Computed values

Ca2PdZn in P21/m; r²SCAN; absorption of a small sphere in water (400 to 700 nm): 38 μm²/μm³; absorption of a small sphere in water (700 to 1350 nm): 6.6 μm²/μm³
Mg2Rh2Ge in P4/mbm; r²SCAN; shear modulus: 46.6 GPa; Young's modulus: 124 GPa; Poisson ratio: 0.33; density: 6.58 g/cm³; hydrostatic bulk modulus: 115 GPa; universal anisotropy index: 1.2
Gd4CoAt5 in P-1; HSE; calculated least direct gap: 0.27 eV
C5H6AgN3O2 in Fdd2; r2SCAN+rVV10; hole density of states mass: 7.7 m_e; effective density of valence states at 300 K: 5.3e+20 per cm³; distance to the next valence band: 0.00 eV
CsKPaCl6 in P-31c; r2SCAN+rVV10 shifted to the HSE06 gap; refractive index at long wavelengths: 1.61; electronic permittivity: 2.60; refractive index at 589 nm: 1.63; birefringence at long wavelengths: 0.016; birefringence at 589 nm: 0.016; Abbe number: 48
Y2Pt3Al4Ge in P-4m2; r²SCAN; interband ε2 (0.5 eV): 61; interband ε2 (0.75 eV): 45; interband ε2 (1 eV): 41; interband ε2 (1.25 eV): 23; interband ε2 (1.5 eV): 17; interband ε2 (2 eV): 17
NaPaOSe2 in Cmcm; r²SCAN; electrons per atom (filled shells, Pa 6d): 2.0; band centre from the valence band top (filled shells, Pa 6d): -3.64 eV; electrons per atom (filled shells, Pa 5f): 1.6; band centre from the valence band top (filled shells, Pa 5f): -2.19 eV; electrons per atom (filled shells, O 2p): 4.5; band centre from the valence band top (filled shells, O 2p): -4.19 eV
AuTcBr6 in C2/m; r2SCAN+rVV10 shifted to the HSE06 gap; refractive index at 589 nm (at 9° from c): 1.88; refractive index at 589 nm (along b): 2.30; refractive index at 589 nm (nearly perpendicular to the bc plane): 3.01